Calculated properties

[MACE-MPA-0 (machine-learned potential)] InB5N2Sb4 (space group P3m1): minimum optical phonon frequency ω_min at the Γ point (imaginary modes negative) = -358.9 cm-1